Calculated properties

| Compound | Symmetry | Case | Method | Remark | Result |
|---|---|---|---|---|---|
| wurtzite AlN | - | Y–C complex (Y_Al–C_N), charge 0, spin 1/2, about C3v symmetry, nucleus: Al with 4 N at 1.89 to 1.95 Å, 7.15 Å from the atom with the most spin | DD-PBE0 on HSE06 geometries | the isotropic part lacks core polarization | isotropic component of the aluminum-27 hyperfine interaction 1.02 MHz; axial part b of the aluminum-27 hyperfine interaction (A∥ = A_iso + 2b) 0.26 MHz |
| β-Ga2O3 | C2/m | Li–Cl complex (Li_Ga–Cl_O), charge +1, spin 1, on the Ga site with 4 O at a mean 1.84 Å and the O site with 3 Ga at a mean 1.91 Å, about Cs symmetry, nucleus: O with 3 Ga at 1.86 to 2.04 Å, 2.4 Å from the atom with the most spin, mean of 2 alike | PBEsol on HSE06 geometries | - | isotropic part of the ¹⁷O hyperfine tensor -16.3 MHz; uniaxial hyperfine constant b of the oxygen-17 nucleus (A∥ = a + 2b) -18.9 MHz; ¹⁷O nuclear quadrupole coupling e²Qq/h 1.47 MHz; spin density integrated over the atom's Voronoi cell 0.234 electrons |
| gaseous GeCl3(OtBu) | - | name: (tert-butoxy)trichlorogermane | binary-encounter-Bethe (BEB) theory on G0W0 levels//ωB97X-D3(BJ) | not checked against measurements | Maxwellian-averaged ionization rate coefficient at an electron temperature of 2 eV 3.5e-16 m³/s; Maxwellian-averaged ionization rate coefficient at an electron temperature of 3 eV 3.7e-15 m³/s; Maxwellian-averaged ionization rate coefficient at an electron temperature of 5 eV 2.9e-14 m³/s; Maxwellian-averaged ionization rate coefficient at an electron temperature of 10 eV 1.7e-13 m³/s |
| clean monoclinic ZrO2(-111) surface | - | band of the antisymmetric deformation of CH3 bonded to N (mixed with the umbrella of CH3 bonded to N; the lower in wavenumber of 2 such; one mode per cell) at the reacting site after the step SiMe3(NMe2) → SiMe3* + NMe2*, supercell cross-section 1.3 nm² | r2SCAN+rVV10 | such values missed their lab check in r2SCAN+rVV10; the product may have lower forms | band position (harmonic approximation) 1472 1/cm; harmonic wavenumber ν̃ of the deuterated analogue (D instead of H) 1063 1/cm |
| near-interfacial V_O defect with one N atom added, a-ZrO2 on a-SiO2 | - | distance from interface 1 into the amorphous ZrO2: 1.2 Å | HISS | one site in one model; the defect moves or rebonds away from this site; a lower structure may be missing; includes a wider rearrangement of the stack; an unsure charge correction; not checked against measurements | E_reaction (passivation, N2 reservoir) at EF = E_midgap of amorphous ZrO2, negative for exothermic 2.70 eV; reaction energy of passivation by NH3 with release of 3/2 H2, Fermi level at midgap of amorphous ZrO2 (negative = exothermic) 3.92 eV |
| polar Pca2₁ HfO2 containing In on 6.25% of cation sites together with compensating O-site vacancies on 1.56% of O sites | - | film orientation (111), biaxial strain 0%, one Hf30In2O63 SQS, switching path: uniform, via Pbcm, oxygen through the cation planes | LDA | not checked against measurements | switching barrier Eb 182.6 meV per formula unit; relative energy of the reversed state (initial state = 0, dopants not redistributed) 12.5 meV per formula unit; half of the polarisation reversal 2P_s along the c-axis 67.8 μC/cm2 |
| O_i near the a-Al2O3/a-InGa3Zn2O8 interface | - | a-Al2O3 side, 3.6 Å from interface 1, nearest neighbors 1 Al and 1 O (q = +1), 4 Al (q = -2) | HISS | one site in one model; the same calculation in HSE06 missed its lab check | effective correlation energy U_eff at charge state 0 1.34 eV; effective correlation energy U_eff at charge state -1 -0.26 eV |
| pristine bixbyite-type Y2O3(111) | - | surface O atom (bonded to H and 3 Y; 0.2 Å above the adsorbate-free surface's top heavy atom) beside reacted HBr (split into Br (on Y) and H (on O)), at a coverage of 0.52/nm² | r2SCAN+rVV10 | other products may be lower | internuclear distance of the oxygen-hydrogen bond 0.96 Å; length of the shortest oxygen–yttrium bond 2.39 Å; largest bond length d(O–Y) 2.42 Å |
| bare (110)-oriented tungsten surface | - | C atom (bonded to H, 2 C and Ru; one of 4 alike) of intact adsorbed Ru(EtCp)2, at a coverage of 0.88/nm² | PBEsol ΔSCF on r2SCAN+rVV10 geometries | not checked against measurements; partly dissociated, with a bond stretched by over 18%; a charge-transfer final state, so the main line may lie higher | core-level C 1s binding-energy shift (relative to C bonded to H, 2 C and Ru in gaseous Ru(EtCp)2, a mean over 4 such atoms, after adding the adsorbate-free surface's work function) -0.36 eV |
| bare (111)-oriented iridium surface | - | N atom (bonded to 2 C and W, and to Ir of the surface; one of 2 alike) of intact adsorbed W(NtBu)2(NMe2)2, at a coverage of 0.63/nm² | RPBE ΔSCF on r2SCAN+rVV10 geometries | not checked against measurements | core-level N 1s binding-energy shift (relative to N bonded to 2 C and W in gaseous W(NtBu)2(NMe2)2, after adding the adsorbate-free surface's work function) 0.47 eV |
| FeF3(01-12) at its fivefold site | - | reaction Fe(acac)2* + F* → Fe vacancy + FeF(acac)2(g) at a top Fe atom (originally bonded to 5 F), 1.33 nm² cell | HSE06-D3(BJ)//r2SCAN+rVV10 | not checked against measurements; a state may be metastable; crowded by its periodic images | desorption energy (E_des) of the etch product 3.44 eV |
| cubic GaP | - | Os substituting for Ga, spin-1/2 defect with charge 0 in a roughly C_3v configuration | PBEsol on HSE06 geometries | - | combined contribution of all gallium atoms to the net spin magnetisation 0.23 electrons; combined contribution of all osmium atoms to the net spin magnetisation 0.38 electrons; combined contribution of all phosphorus atoms to the net spin magnetisation 0.39 electrons |
| bulk GaSb (F-43m) in which 1.56% of the antimony sites are occupied by tellurium (impurity density 2.7×10²⁰ cm⁻³) | - | regular array of uncharged dopant atoms, r2SCAN+rVV10-optimized cell of the undoped host, spin-orbit effects omitted | LAK on r2SCAN geometries | the same calculation in HSE06 missed its lab check | rigid-band blue shift of the absorption edge of the undoped host at the same electron density 0.387 eV; optical effective mass for the same electron doping modeled by a rigid Fermi-level shift in the undoped host 0.162 mₑ; unscreened plasma energy of the undoped host in the rigid-band approximation at the same electron concentration 1.53 eV |
| GaAs (gallium arsenide) | F-43m | V_Ga at the As core of the Lomer edge dislocation, Burgers vector 1/2⟨110⟩, line along ⟨110⟩, glide plane (001), core structure: 5/7 ring, one defect per 16.0 Å of line | r²SCAN | the crystal between the cell's cores is strongly sheared | distance of the lowest-energy site from the dislocation core centre, charge state -1 3.3 Å; excess Voronoi volume of its most stable site in the clean dislocation core, for charge state -1 -6.4 % |
| V_N carrying 2 extra H atoms near the Si3N4/Si(001) heterointerface | - | distance from interface 1 into the amorphous Si3N4: 2.1 Å | HSE | one site in one model; this method missed its lab check | isotropic Si-29 hyperfine coupling constant of the atom with the largest spin density, charge state 0 -953.6 MHz |
| gaseous Zr(SiMe3)(OMe)3 | - | name: trimethoxo(trimethylsilyl)zirconium | binary-encounter-Bethe (BEB) theory on G0W0 levels//ωB97X-D3(BJ) | not checked against measurements | Maxwellian-averaged ionization rate coefficient at an electron temperature of 2 eV 1.3e-15 m³/s; Maxwellian-averaged ionization rate coefficient at an electron temperature of 3 eV 9e-15 m³/s; Maxwellian-averaged ionization rate coefficient at an electron temperature of 5 eV 5.2e-14 m³/s; Maxwellian-averaged ionization rate coefficient at an electron temperature of 10 eV 2.5e-13 m³/s |